Simulation summary

YLuTa2S8 in #10, 2/2 superlattice by r²SCAN+rVV10 (remark: doubtful: it includes the strain energy of another functional's geometry) -> ΔEf -1.61 eV atom⁻¹
VMo2 in #164 by r²SCAN+SOC (remark: doubtful: it includes the strain energy of another functional's geometry) -> ΔEf -0.12 eV atom⁻¹
ordered PbSn2S2Te0.5Se0.5 in #8, 2/2 superlattice by GGA-PBEsol -> ΔEf -0.41 eV atom⁻¹
Ta4WRu in #123 by OFR2 (remark: doubtful: it includes the strain energy of another functional's geometry) -> ΔEf -0.23 eV atom⁻¹
ScCoC2 in #38 by WC (remark: doubtful: it includes the strain energy of another functional's geometry) -> ΔEf -0.40 eV atom⁻¹
LaCuZn2Si in #44 by AM05 (remark: doubtful: it includes the strain energy of another functional's geometry) -> ΔEf -0.40 eV atom⁻¹
ordered Mo1.5W1.5Ge in #148, 2/2 superlattice by r2SCAN meta-GGA -> ΔEf 0.01 eV atom⁻¹
Ti3Nb3Si2 in Pmm2, 1 + 1 superlattice by PET-MAD-S 1.6 (machine-learned potential) -> ΔEf -0.34 eV atom⁻¹
RbZnP in #194 by HSE06 hybrid DFT -> ΔEf -0.47 eV atom⁻¹
FeCoZnSi in #123, 1/1 superlattice by PET-OMat-S (machine-learned potential) -> ΔEf -0.28 eV atom⁻¹
RhNi3 in #139 by r2SCAN meta-GGA (remark: doubtful: it includes the strain energy of another functional's geometry) -> ΔEf 0.00 eV atom⁻¹
Nb2C (diniobium carbide) in #164 by r2SCAN meta-GGA -> ΔEf -0.63 eV atom⁻¹ [experimental value: Nb2C (Co2N type): formation enthalpy -44.5 kcal/mol (298 K)]